When a single Ge adatom on Rh(100) is calculated with r2SCAN+rVV10 (remark: the program warned about an electronic state), the minimum adatom–Rh distance in the ground-state adsorption geometry is 2.43 Å, the adatom z coordinate at its ground-state site, with the clean surface's topmost atom at z = 0 is 1.52 Å, the Bader charge q in the most favorable site is 0.35 e and the absolute value of the Hirshfeld-projected spin moment on the adatom, most stable site is 0.00 μB.
We ran HSE06 on r2SCAN geometries on an O atom (bonded to 2 Ga and 2 Zn; to 2 Ga and 1 Zn without the defect; 2.92 Å from the defect) at interstitial H (charge +1; as a hydroxyl; nearest metals Ga at 2.3 Å, Zn at 2.6 Å, Zn at 2.6 Å, Ga at 3.0 Å and Zn at 3.3 Å) in amorphous Ga-Zn oxide (Ga:Zn = 2:1) (remark: such values missed their lab check; a learned potential made the glass; the sign means little, as η is near 1) and found that its ¹⁷O quadrupolar coupling constant C_Q is -2.91 MHz.
When rock-salt Zn₀.₆₇Mg₀.₃₃O with 4.17% Si substitution and 4.17% compensating cation vacancies (both per cation site) (zero external stress, random alloy modelled by one Zn₂₈Mg₁₆Si₂O₄₈ SQS) is calculated with HSE06 on r2SCAN+rVV10 geometries (remark: the same calculation in r2SCAN+rVV10 missed its lab check), the energy relative to the wurtzite phase is 74.8 meV per formula unit.
When the reaction H2* → 2 H* on Al/Ir-terminated IrAl(110) precovered with 4.9 I per nm² (1.02 nm² cell) is calculated with r2SCAN+rVV10//rev-vdW-DF2 (remark: the same calculation in rev-vdW-DF2 missed its lab check on clean surfaces' barriers), the reverse activation energy relative to the separately adsorbed products is 1.66 eV and the transition-state energy referenced to the vapor-phase reactant is 0.96 eV.
When V_O defect in amorphous In-Ga-Zn oxide, In/Ga/Zn = 4/1/1 (174-atom cell, configuration 3) is calculated with HSE06 (remark: a learned potential made the glass; not checked against measurements), the migration energy for long-range transport measured from the global-minimum site, charge state +2 is 1.14 eV.
When the reaction SiH3CH3* → CH3* + SiH3* on Ni-terminated δ-Ni2Si(100) (axes b < a < c) precovered with 13.4 Si per nm² (surface cell area 1.05 nm²) is calculated with r2SCAN+rVV10//rev-vdW-DF2 (remark: not checked against measurements; the surface itself rearranges), the reaction energy with each species adsorbed separately is -1.85 eV.
When the reaction CHOH* → COH* + H* on Hf/N-terminated HfN(100) is calculated with optB88-vdW//rev-vdW-DF2 (remark: the same calculation in rev-vdW-DF2 missed its lab check), the forward activation barrier from the adsorbed reactant is 1.28 eV.
When an N atom (bonded to 2 C and Hf, and to Al of the surface; one of 3 alike) of intact adsorbed Hf(NEtMe)4 on clean (10-10)-oriented AlN surface (adsorption density 0.59 nm⁻²) is calculated with r2SCAN ΔSCF on r2SCAN+rVV10 geometries (remark: its lab check passed, but had no case like this; partly dissociated, with a bond stretched by over 18%; at best metastable, as a reacted form is lower), the N 1s core-level binding energy (CLBE, from the surface's pre-adsorption vacuum level, aligned to one measured peak) is 403.32 eV, the ΔBE(N 1s) vs. the substrate peak is 2.21 eV, the initial-state contribution to the N 1s core-level shift relative to the substrate peak is 1.84 eV and the final-state component of the N 1s CLS (referenced to the substrate line) is 0.37 eV.
We ran r2SCAN molecular dynamics on one impact of a neutral 25 eV Ar atom on reconstructed amorphous Al₂O₃ with F (normal incidence, aim point 0.1 Å from the highest-lying Al, line–atom distances 0.84 Å (F, 1.3 Å above top) and 0.10 Å (Al, at top), 0 K slab, depth = distance below the highest host atom, negative when above) (remark: one trajectory, not a mean; a learned potential made the glass) and found that its nearest-neighbor distance of the projectile at t = 1.2 fs is 3.23 Å, its nearest-neighbor distance of the projectile at t = 7.1 fs is 2.61 Å, its nearest-neighbor distance of the projectile at t = 13 fs is 2.03 Å, its nearest-neighbor distance of the projectile at t = 20.4 fs is 1.65 Å, its nearest-neighbor distance of the projectile at t = 29.5 fs is 1.95 Å and its nearest-neighbor distance of the projectile at t = 41.2 fs is 1.88 Å.
When the reaction La-O + NH3 → La-NH2 + H-O of one molecule with one La-O bond in amorphous phase of La₂Hf₂O₇ (at a representative 2.55 Å La–O bond, with the attacked La coordinated by 8 O, and the leaving O by 1 Hf and 3 La at 101°, 111° and 115° to that bond) is calculated with r2SCAN+rVV10 (remark: this method missed its lab check on reaction energies; a learned potential made the glass; other bonds change too; the search is unsure in glasses with a metal; the attacked bond doesn't fully break; includes a lasting rearrangement of the glass), the energy of the product minus that of the free molecule plus the empty glass is 1.21 eV.
When a Zn atom (bonded to 5 O at 1.92 to 2.50 Å) in amorphous In-Ga-Zn oxide (In:Ga:Zn = 2:1:3) (defect-free, quenched sample 5) is calculated with LAK on r2SCAN geometries (remark: such values missed their lab check; a learned potential made the glass), the C_Q (e²qQ/h) of ⁶⁷Zn is 12.3 MHz.
When the reaction Ni(iPr-dad)* → Ni* + iPr-dad* on Al-terminated Ni2Al3(10-11) (iPr-dad: 1,4-diisopropyl-1,4-diazabutadiene) is calculated with RPBE//rev-vdW-DF2 (remark: this method puts whole depositions too far uphill; the surface itself rearranges), the reaction energy with each species adsorbed separately is -0.13 eV.
When the post-reactive complex for WH₃(O)Cl + SiH₄ → WH₄(O) + SiH₃Cl (ligand exchange, gas phase) (multiplicity: singlet) is calculated with PBE0-D3(BJ)//ωB97X-D3(BJ) (ωB97X-V for some structures) (remark: not checked against measurements), the relative enthalpy ΔH at 298 K (isolated reactants taken as zero) is 0.8 kJ mol⁻¹.
When the reaction Si-N + CH3OH → Si-OCH3 + H-N of one molecule with one Si-N bond in amorphous phase of Si₂N₂O (for one 1.72 Å bond between the attacked Si (bound to 1 O, 3 N) and the leaving N (bound to 3 Si, at 87° and 122° to the bond), selected for a low-energy transition state) is calculated with r2SCAN on r2SCAN+rVV10 geometries (remark: barely checked against measurements; a learned potential made the glass; probably about 0.2 eV too low, to judge by coupled cluster on molecules; the attacked bond doesn't fully break), the barrier height ΔE‡ relative to the infinitely separated molecule and glass is 1.42 eV and the activation energy E_a from the lowest-energy pre-reaction state at the bond is 1.05 eV.
When an O atom (bonded to 3 Ga; 3.21 Å from the defect) at an O vacancy (charge 0; the missing O was bonded to 1 In, 2 Ga and 1 Zn; nearest metals Ga at 1.5 Å, Zn at 1.7 Å, Ga at 2.3 Å, In at 2.3 Å and Ga at 3.5 Å) in a-InGaZnO (In:Ga:Zn = 1:4:1) is calculated with r2SCAN (remark: such values missed their lab check; a learned potential made the glass), the ¹⁷O quadrupolar coupling constant C_Q is 6.20 MHz and the electric-field-gradient (EFG) asymmetry η is 0.15.
When a C atom (in C4H10Ga; bonded to 2 H, C and Ga; one of 2 alike) of reacted GaEt3 (split into C4H10Ga (on Ge) and C2H5 (on Ge)) on p(2×2) asymmetric-dimer reconstruction of clean Ge(100) (adsorption density 0.78 nm⁻²) is calculated with PBEsol ΔSCF on r2SCAN+rVV10 geometries (remark: its lab check passed, but had no case like this; other products may be lower), the C 1s core-level binding energy (CLBE, from the surface's pre-adsorption vacuum level, aligned to one measured peak) is 288.22 eV.
When V_O+N near the a-Al₂O₃/ZnO(11-20) interface (ZnO side of interface 1, d = 0.5 Å) is calculated with HSE06 (remark: one site in one model; the defect moves or rebonds away from this site; its depth differs with its charge; this method missed its lab check), the isotropic 14N hyperfine splitting constant of the atom bearing the most spin density, in the +4 charge state is 46.5 MHz.
When Ni at the coincidence interface of Mo(110) with N-terminated WC-type TaN(0001) (one solute atom per 1.05 nm², matched at 15:14 surface cells, rotated by 0.4°, TaN strained by 1.4% and -0.7%) is calculated with PBEsol (remark: the same calculation in r2SCAN missed its lab check; an idealized interface, with no sites tried inside the TaN; the fracture surfaces are metastable), the Δ(2γ_int) per solute atom in the Rice-Wang model, solute on the TaN fracture surface (negative = embrittling) is -0.28 eV.
We ran HSE06-D3(BJ)//r2SCAN+rVV10 on the reaction Br* + H* → HBr(g) (recombinative desorption) at facing atoms of two dimer rows (Si-Br and Ge-H) on silicon (001)-2x1 passivated with hydrogen except at the sites involved (2.36 nm² supercell) (remark: its k-points omit Γ, so the gap may be too wide) and found that its computed gap between the highest occupied and lowest unoccupied levels of the unreacted thin slab (surface states included) is 2.40 eV, its E_HOMO − E_vac of the slab before the reaction step is -5.72 eV, its lowest unoccupied eigenvalue of the slab prior to the step (E_vac = 0) is -3.32 eV, its computed band gap of the thin slab after the reaction step (surface states included, any gas-phase product removed) is 1.39 eV, its E_HOMO − E_vac of the slab after the reaction step with any gaseous product removed is -5.31 eV and its slab LUMO energy relative to vacuum after the reaction step (any gaseous product removed) is -3.92 eV.
When near-interface Ga_Si in an a-SiO₂/a-InGaZnO₄ stack (0.1 Å from interface 1 in a-SiO₂, coordinated by 4 O) is calculated with HSE06 (remark: one site in one model; this method missed its lab check), the vertical trap level E_T − E_V(a-InGaZnO₄) for charge 0 → -1 is 2.79 eV, the relaxation energy after the vertical transition from charge 0 to -1 is 1.73 eV and the ΔQ = (Σ m_i ΔR_i²)^½ between charge states 0 and -1 is 4.9 amu^½ Å.
We ran r2SCAN+rVV10 on the band of the skeletal bend at N bonded to two C and Hf (mixed with the skeletal bend at Hf bonded to N and three O; one mode per cell) at the reacting site after the step (O)2Hf(NEtMe)2* + H2O → (O)2Hf(NEtMe)(OH)* + HNEtMe (earlier: Hf(NEtMe)4 binds at O-H and loses NEtMe as HNEtMe, then the grafted group loses NEtMe as HNEtMe to another O-H) on amorphous SiO2 with 4.1 OH per nm² (1.5 nm² cell) (remark: one small patch, and a learned potential made the glass; the product may have lower forms) and found that its fraction of the band's vibrational character from the assigned motion is 39 %.
When a shorted capacitor of wurtzite Al0.75Y0.25N (0001) between W(110) electrodes (8 cation planes thick, ordered alloy with zigzag chains of the rarer cation, bcc W strained to fit the film, single domain, planes counted from the interface that the polarization points away from) is calculated with r2SCAN+rVV10 (remark: not checked against measurements; the electrode is strained by up to 5.4%; an interface reacted), the out-of-plane component of the cation–anion relative polar displacement for cation layer 7 is 0.61 Å and the out-of-plane component of the cation–anion relative polar displacement for cation layer 8 is 0.44 Å.
When a Ti atom (bonded to 4 N at 2.02 to 2.10 Å and 1 O at 2.35 Å; 2.2 Å from the defect's centre; in the electrode's outer plane) at an N vacancy (in the electrode's outer plane) in a stack of HfO₂ (monoclinic, (010) orientation) between TiN(001) electrode layers is calculated with r2SCAN (remark: one small model of the interface; the stack has a lower, rebuilt form), the Bader charge on Ti in the ground state is 1.55 e.
When the Cᵢ defect in tetragonal N₃Ta₄ (I4/mmm) (in equilibrium with CH₄ and H₂ at 1 bar each, compound phases excluded) is calculated with RPBE on rescaled r2SCAN geometries (remark: not checked against measurements), the log₁₀ solubility of C (C/host atomic ratio) at 100 °C is -5.1.
We ran HSE06 on the Ir_Sn defect in rutile O₂Sn (P4₂/mnm) (charge +2, spin 1/2, about D2h symmetry, nucleus: O with 1 Ir at 1.87 Å and 2 Sn at 2.24 Å, 1.87 Å from the atom with the most spin, mean of 2 alike) and found that its isotropic hyperfine parameter a for ¹⁷O is 8.18 MHz, its anisotropic part b of the ¹⁷O hyperfine interaction (A∥ = a_iso + 2b) is 18.4 MHz, its ¹⁷O quadrupolar coupling constant C_Q is -3.32 MHz, its EFG asymmetry (V_xx − V_yy)/V_zz is 0.53, its Voronoi spin population of the atom is -0.033 electrons and its site-projected net spin of s character (PAW sphere) is -0.001 electrons.
We ran optB88-vdW//rev-vdW-DF2 on the formation of COOH* and H* from HCOOH* on the Ir(211) slab with EtCp preadsorbed at a surface density of 1.6 nm⁻² (surface cell area 1.82 nm²) (remark: not checked against measurements) and found that its reaction energy with each species adsorbed separately is -0.97 eV.
When the (Cl_O–Ga_Zr) defect complex in baddeleyite (O₂Zr) (charge +1, spin 1/2, on the O site with 3 Zr at a mean 2.09 Å, about C1 symmetry, nucleus: O with 1 Ga at 1.89 Å and 2 Zr at 2.10 to 2.13 Å, 2.72 Å from the atom with the most spin) is calculated with HSE06 (remark: this charge is never the stable one), the smallest-magnitude principal value of the ¹⁷O hyperfine tensor is 0.40 MHz, the ¹⁷O A-tensor eigenvalue of intermediate magnitude is 0.56 MHz, the oxygen-17 hyperfine interaction tensor eigenvalue farthest from zero is -12.1 MHz and the core-polarization contribution to the ¹⁷O isotropic hyperfine coupling constant is 3.29 MHz.
We ran r2SCAN on an O atom (bonded to 4 In; 2.82 Å from the defect) at an O vacancy holding one H (charge -1; as H on metal; the missing O was bonded to 3 In; nearest metals In at 1.7 Å, In at 1.9 Å, In at 2.2 Å, In at 3.3 Å and In at 3.7 Å) in amorphous In-Zn-O with In:Zn = 2:1 (remark: such values missed their lab check; a learned potential made the glass; it may ionize in a larger cell; metals trap two of the electrons, and in HSE06 such forms are almost never as stable as charge +1) and found that its ¹⁷O quadrupolar coupling constant C_Q is 2.76 MHz and its electric-field-gradient (EFG) asymmetry η is 0.70.
When the reaction AsH3(g) + CH3* → AsH2* + CH4(g) (exchange with a surface group; the molecule's H atom bonds to the surface group's C atom, and the rest of the molecule stays on the surface) at a surface In atom on InP(111)A-2×2, otherwise clean (adjacent P-H group, surface supercell of 1.80 nm²) is calculated with RPBE//r2SCAN+rVV10 (remark: not checked against measurements), the transition-state energy relative to the adsorbed state is 0.94 eV, the apparent activation energy (TS relative to the separated reactants) is 0.94 eV and the reverse barrier from the adsorbed products is 1.92 eV.
When a single additional W atom in orthorhombic Si₂Ti (Fddd) (having replaced one Ti by kick-out, that Ti pushed off its site) is calculated with r2SCAN, the net Bader charge of tungsten is 0.02 e, the magnetic moment on the W atom is 0 μB, the V_rel is 21.2 Å^3, the shortest tungsten-silicon distance is 2.51 Å and the shortest tungsten-titanium distance is 2.54 Å.
We ran PBEsol on r2SCAN+rVV10 geometries on a free-standing (111) slab of monoclinic (P21/c) HfO₂ with 6 cation layers (no surface passivation, Y incorporated on Hf sites of the second cation layer from the top, 2 per 49 Å² cell along with 1 oxygen vacancy) (remark: not checked against measurements) and found that its solution energy relative to bixbyite Y₂O₃ and monoclinic HfO₂ is 0.147 eV per Y and its change in the vacuum level difference across the slab relative to the undoped slab (surface closer to the dopants minus surface farther away) is -0.76 eV.
When a Ga atom (neighbours O at 1.83, 1.85 and 1.90 Å; H at 1.57 Å; nearest metal Ga at 3.04 Å; 1.57 Å from the defect) at an O vacancy holding one H (charge -1; as H on metal; the missing O was bonded to 2 In and 2 Ga; nearest metals In at 1.9 Å, Ga at 1.9 Å, Ga at 2.1 Å, In at 2.6 Å and Ga at 3.5 Å) in amorphous In-Ga-O with In:Ga = 2:1 is calculated with r2SCAN ΔSCF (remark: not checked against measurements; a learned potential made the glass; metals trap two of the electrons, and in HSE06 such forms are almost never as stable as charge +1; without the cell's charged background, about 0.2 eV higher per unit of positive charge), the gallium 2p core-level binding energy minus its mean value in the film without defects is 0.17 eV.